First-principles data

Crystal, Theory, VBO (Zn2SnO4 − Li2Se) [eV], CBO (Zn2SnO4 − Li2Se) [eV]
Zn2SnO4(010) [spinel (110)]/Li2Se(110) heterojunction, r²SCAN+rVV10 with HSE06 band edges, -1.27, -2.13